When GaZr3N5 (space group Cm, monoclinic) is calculated with r2SCAN meta-GGA, the formation energy from the elements is -1.50 eV per atom.
When NaMnOF2 (space group Cmcm, orthorhombic) is calculated with r²SCAN+U, the formation energy from the elements is -2.58 eV per atom.